Q: What does HSE06 on r2SCAN geometries give for an O atom (bonded to 3 In and 1 Ga; 3.59 Å from the defect) at an O vacancy holding two H (charge +2; as one H on metal and a hydroxyl; the missing O was bonded to 3 In and 1 Ga; nearest metals Ga at 1.9 Å, In at 2.3 Å, In at 2.4 Å, In at 2.6 Å and In at 3.5 Å) in a-InGaZnO₄ (low density, 5.53 g/cc) (remark: such values missed their lab check; a learned potential made the glass; includes a lasting rearrangement of the glass)?
A: The quadrupole coupling C_Q of ¹⁷O is -2.44 MHz.

Task: estimate the r2SCAN+rVV10 result for a C atom (in C2H6InO3; bonded to 2 H, O and In) of the adsorbed product of the step O-InMe2* + O3 → O-InMe(CH2-OOOH)* (earlier: InMe3 binds at O-H and loses Me as CH4) on (101) surface of α-cristobalite SiO₂ with a single-silanol density of 4.9 nm⁻² (θ = 0.61 nm⁻²) (remark: the product may have lower forms).
Answer: bond length C-H 1.09 Å, bond length C-O 1.43 Å, bond length C-In 2.17 Å and height above the adsorbate-free surface's top heavy atom 2.2 Å